Simulation summary

Crystal, Symmetry, Method, Remark, Result
Ti2Nb4SnTe, Pmmm, r²SCAN+rVV10, the magnetic order is undecided, "largest atomic magnetic moment 0.36 μB; J_s 0.00 T; magnitude of the spin polarization at the Fermi level 0.00 %; lowest energy among non-FM spin configurations, referenced to FM -3 meV per magnetic atom"
CoKO₂, Pbca, r²SCAN+U+rVV10, -, "largest atomic magnetic moment 2.71 μB; J_s 0.00 T; lowest energy among non-FM spin configurations, referenced to FM -257 meV per magnetic atom"